compound & symmetry & system & theory & result \\
\hline
Ga3RhCa3 & Imm2, no. 44 & spin-orbit: if heavy & r²SCAN with the coupling to phonons & Sommerfeld constant from r2SCAN with any spin-orbit coupling correction included 12.82 mJ/(mol K²) \\
Sr2AsCl & R-3m, no. 166 & - & r²SCAN+rVV10 & cell volume per atom 31 Å^3/atom \\
SrPb2B2O6 & P-3, no. 147 & - & HSE06 hybrid DFT & calculated energy gap 4.3 eV \\
AgNd3SiSe7 & P63, no. 173 & - & r2SCAN meta-GGA & formation energy -1.6 eV per atom \\
GaV2C MAX phase & - & (20-21) facet & r2SCAN meta-GGA & specific surface energy 2.2 J m-2 \\
SrRh6Si4 & P-6m2 & - & r2SCAN meta-GGA & formation energy -0.9 eV per atom \\
Cd4MgSe5 & I-4, no. 82 & temperature: 300, mass of: Mg, mass: 112.4 & Boltzmann equation in r²SCAN+rVV10, with Mg's mass set to 112.4 & wave-like tunneling fraction of the lattice thermal conductivity at room temperature from the Boltzmann transport equation in r2SCAN with the mass of one element altered 2.41 %; four-phonon scattering fraction for heat-carrying modes at room temperature from the Boltzmann transport equation with r2SCAN and an altered atomic mass for one element 34.9 %; mean free path above which phonons carry half of the heat at room temperature (Boltzmann transport equation, r²SCAN, altered mass for one element) 168.6 nm; κL along a at room temperature (BTE, r2SCAN, one element's mass modified) 6.71 W/m·K; r2SCAN lattice thermal conductivity κ_lat in the b direction at room temperature from the Boltzmann transport equation with one element's mass altered 6.71 W/m·K; lattice thermal conductivity along the c axis at room temperature (BTE, r2SCAN, one element's mass modified) 5.57 W/m·K \\
Fe2MgCu3O8 & C2/m, no. 12 & start: HSE06 & G0W0 from HSE06 & G₀W₀(HSE06) fundamental gap 1.24 eV; minimum spin-conserving direct band gap (HSE06+G0W0) 1.75 eV; spin splitting of the conduction band edge (HSE06+G0W0) 2.22 eV; VBM exchange splitting ΔEex (G₀W₀/HSE06) 0.52 eV \\